[LAK on r²SCAN geometries] a-InGaZnO (In:Ga:Zn = 1:2:1), O atom (bonded to 2 In and 1 Ga at 1.89 to 2.18 Å), melt-quench model no. 2, without defects (remark: such values missed their lab check; a learned potential made the glass): ¹⁷O quadrupolar coupling constant C_Q = 5.78 MHz
[optB88-vdW//rev-vdW-DF2] the reaction acac* + N2H4* → Hacac* + NH2NH* on Ir(111), Hacac: acetylacetone (enol), acac: acetylacetonate (remark: not checked against measurements): reaction energy with each species adsorbed separately = -0.18 eV
[r²SCAN-D4/SMD//B3LYP-D4] the aqueous cleavage of the Si-O bond of Si(OSiH3)2(OH)-OSiH3 (a cluster model of SiO2) by F⁻, 3 further explicit waters, etchant at 1 mol/L, associative path (remark: this method missed its lab check): Gibbs free energy of the reactant complex relative to the separated reactants at 25 °C = 12.8 kJ/mol, ΔG of TS1 for Si-F bond formation at 25 °C with respect to the separate reactants = 29.8 kJ/mol, ΔGIM relative to the sum of the isolated reactants (adduct intermediate, T = 25 °C) = 19.8 kJ/mol, relative free energy of TS2 at 25 °C (Si-O cleavage, separated reactants taken as zero) = 64.8 kJ/mol, G_rel of the product complex (25 °C, reference: infinitely separated reactants) = 23.0 kJ/mol
[LAK on r²SCAN geometries] amorphous In-Zn-O with In:Zn = 1:5, Zn atom (bonded to 4 O; 3.56 Å from the defect) at an O vacancy (charge 0; the missing O was bonded to 4 Zn; nearest metals Zn at 1.4 Å, Zn at 1.7 Å, Zn at 2.1 Å, Zn at 2.5 Å and Zn at 3.6 Å) (remark: such values missed their lab check; a learned potential made the glass): ⁶⁷Zn quadrupolar coupling constant C_Q = 21.8 MHz
[RPBE//rev-vdW-DF2] the reaction NH3* → NH2* + H* on Mo(110) precovered with 1.7 (Cp) per nm², 1.75 nm² cell: Ea from the adsorbed reactant = 0.94 eV, transition-state energy relative to the separately adsorbed products = 1.62 eV
[r2SCAN] Al₂Y [Fd3̄m, No. 227], Al self-interstitial (Alᵢ) (remark: not checked against measurements): defect formation energy (effective), E_f^eff, for the on-stoichiometry crystal at 300 °C = 3.86 eV
[r²SCAN+rVV10] β-Si₃N₄(0001) with NH₂ and NH coverages of 6.0 and 6.0 nm⁻², etch step (*N)2(*NH)Si(CF3) + HF(g) → (*N)2SiF(CF3) + *NH2 (HF breaking the Si-N back bond (to *NH)), supercell cross-section 1.50 nm²: zero-point contribution to the activation barrier measured from the adsorbed reactant = 0.06 eV, ZPE correction to the transition-state energy relative to the separated reactants = 0.11 eV, ΔZPE_ads (before reaction) = 0.05 eV, zero-point term in the energy of reaction, referenced to the separated reactants = 0.11 eV
[transition-state theory on rev-vdW-DF2//r²SCAN+rVV10] hydroxylated (1̄11) surface of monoclinic ZrO₂, with 4.5 bridging OH groups per nm², reaction O-H* + MoO2Cl2 → O-MoO2Cl* + HCl at a full inhibitor layer of acetylacetone (enol) (bound by Hacac + OH* → C5H7O2* + H2O; 3.0 per nm²), 1.33 nm² slab cell, gas phase at 10 Pa (remark: not checked against measurements; with estimated vibrations): Arrhenius Ea of the reaction from the adsorbed state at 400 °C = 1.08 eV, log10[k(400 °C)/s⁻¹] for the adsorbed precursor state reacting = 5.1, log10 kr (reverse reaction, kr in s⁻¹) at 400 °C = 5.5, Arrhenius-form activation energy for release of the gaseous product from the surface at 400 °C = 0.39 eV, decadic logarithm of the rate constant for release of the gaseous product from the surface in s⁻¹ at 400 °C = 12.3, base-10 logarithm of the reactive sticking coefficient, 400 °C = -10.1
[RPBE//rev-vdW-DF2] atomic H adsorbed on Ni-terminated δ-Ni2Si(100) (axes b < a < c) (remark: the same calculation in rev-vdW-DF2 missed its lab check): energy of formation from H₂(g) = -0.18 eV
[B3LYP-D4/C-PCM] second intermediate in the aqueous cleavage of the Si-O bond of Si(OSi(OH)3)F2-OSi(OH)3 (a cluster model of SiO2) by HF with H3O⁺, 3 further explicit waters, etchant at 1 mol/L, its parts already together, associative path; at this point: adduct: Si–O(leaving group) distance = 1.974 Å
[r²SCAN ΔSCF on r²SCAN+rVV10 geometries] clean Cu(111) surface, Si atom (bonded to 2 Cl, and to 3 Cu of the surface) of intact adsorbed SiCl2, surface concentration Γ = 1.14 nm⁻² (remark: not checked against measurements; at best metastable, as a reacted form is lower): silicon 2p3/2 core-electron binding energy shift (ΔCEBE) from Si bonded to 2 Cl in gaseous SiCl₂, after addition of the work function of the surface without adsorbate = -3.99 eV, initial-state Si 2p3/2 binding energy shift (vs. Si bound to 2 Cl in gaseous SiCl₂, work function of the adsorbate-free surface added) = 0.11 eV, core-hole screening part of ΔEB(Si 2p3/2) relative to Si coordinated by 2 Cl in SiCl₂(g), with the adsorbate-free work function Φ added = -4.10 eV
[RPBE//r²SCAN+rVV10] (101̄0) surface of fluorinated wurtzite-type ZnO, 11.9 F atoms/nm², ligand transfer F* + HI → I* + HF, which hands I to a top Zn atom (originally bonded to 4 F and 1 O), 1.34 nm^2 surface supercell (remark: r2SCAN+rVV10 missed its lab check on barriers; the surface is metastable, as it has a lower form): reaction barrier with respect to the adsorbed reactant = 0.18 eV, ΔETS (relative to the separated reactants) = 0.51 eV, transition-state energy relative to the adsorbed products = 0.84 eV, Ea,overall (largest rise from any state to a later one, incl. desorption) = 0.51 eV
[PBEsol] carbon [Fd3̄m, No. 227], at a constant hydrostatic tensile stress of 2 GPa: a-axis length = 3.560 Å [measured: C (diamond, Fd-3m) at ambient pressure: a = 3.56 Å (298 K)]
[RPBE//rev-vdW-DF2] adsorbed Rh(C₂H₅)(CO)₂ on Al/Rh-terminated RhAl(110) (remark: the same calculation in rev-vdW-DF2 missed its lab check): formation energy referenced to solid Rh and gas-phase CH₄, H₂O and H₂ = 4.98 eV
[r2SCAN] amorphous In-Zn-O with In:Zn = 2:1, In atom (bonded to 6 O; 3.77 Å from the defect) at interstitial H (charge -1; as H on metal; nearest metals In at 1.8 Å, In at 2.1 Å, In at 2.7 Å, Zn at 3.1 Å and Zn at 3.4 Å) (remark: such values missed their lab check, which had only other elements; a learned potential made the glass; usually not the lowest form at this charge): ¹¹⁵In quadrupolar coupling constant C_Q = -221 MHz, ηQ = 0.77
[PBE0-D3(BJ)//ωB97X-D3(BJ)] the gas-phase dissociation InMe(OSiH3) → In(OSiH3) + CH3 (remark: not checked against measurements): ΔE_diss(0 K) = 0.57 eV
[r²SCAN+rVV10//rev-vdW-DF2] NH₂/Ru(0001) adsorption system (remark: the same calculation in rev-vdW-DF2 missed its lab check): formation energy w.r.t. NH₃(g) + H₂(g) = -0.81 eV
[ωB97X-D3(BJ)] gaseous GaMe2(iPr)⁻, doublet, anion of: isopropyldimethylgallium (remark: the ion is at best metastable): Hirshfeld atomic charge of Ga = 0.07 e, sum of Hirshfeld atomic charges within each CH3 ligand = -0.34 e, Hirshfeld (stockholder) charge of the propan-2-yl group = -0.39 e, Hirshfeld spin density on Ga = 0.70, Hirshfeld spin population on each methyl ligand = 0.09, Hirshfeld spin population on the isopropyl ligand = 0.12
[r²SCAN+rVV10] one Sb atom on free-standing monolayer 1H-MoSe2 with two Se vacancies, one in each face and as close as they can be (remark: this method missed its lab check): binding strength at the deepest site, measured from the isolated atom (positive if bound) = 2.98 eV, energy at the top of the pass-through barrier, relative to the atom far from the sheet = -0.88 eV, formation energy at the most stable site, referenced to bulk Sb = -0.18 eV, energy change on moving one Sb atom from the bulk to the transition state for crossing the sheet = 1.91 eV, energy at the most stable site relative to an adatom on the pristine sheet = -2.69 eV, energy relative to an adatom on the pristine sheet at the transition state for passing through = -0.59 eV
[rev-vdW-DF2] Cp(ads) + O(ads) → cyclo[CCHCHCHCH](ads) + OH(ads) on the Co(0001) surface (remark: not checked against measurements): reaction energy with each species adsorbed separately = 0.93 eV
[PBEsol] tetragonal (P42/nmc) HfO2 with uncompensated vacancies on 1.56% of the O sites, clamped to the polar phase's (001) plane at -2% biaxial strain, in its own lowest orientation, Hf32O63 cell (remark: not checked against measurements): average ion-clamped dielectric constant ε∞ = 5.36
[LAK on r²SCAN geometries] amorphous In-Ga-O with In:Ga = 1:2, O atom (bonded to 1 In and 2 Ga; 3.82 Å from the defect) at interstitial H (charge +1; as a hydroxyl; nearest metals Ga at 2.4 Å, Ga at 2.4 Å, Ga at 2.7 Å, Ga at 2.8 Å and Ga at 3.0 Å) (remark: such values missed their lab check; a learned potential made the glass; includes a lasting rearrangement of the glass; the sign means little, as η is near 1): ¹⁷O quadrupolar coupling constant C_Q = -4.40 MHz
[r²SCAN-D4/SMD//B3LYP-D4 with no outer waters] aqueous conversion of [Hg(NH3)(H2O)5]²⁺ (distorted octahedral, singlet) to [Hg(NH3)(H2O)]²⁺ (linear, singlet), balanced with H2O(l) (remark: not checked against measurements): standard free energy change ΔG° at 25 °C = 21.7 kJ/mol
[scalar-relativistic ωB97M-V] an isolated pair of neutral Be and Mn atoms, lowest electronic state found, head-on collision, by centre-of-mass energy (remark: not checked against measurements): r_min(E = 1000 eV) = 0.2878 Å, r_min(E = 3000 eV) = 0.1709 Å